First-principles data

formula & symmetry & method & remark & energy of mixing ΔE$_{mix}$ (reference states: Li$_{2}$InGaS$_{4}$ and Na$_{2}$InGaS$_{4}$, both in space group I$\bar{4}$) [meV/atom] \\
\hline
NaLiInGaS4 & I-4 & HSE06 & doubtful: the cell and its end members may not have kept one structure & 24.69 \\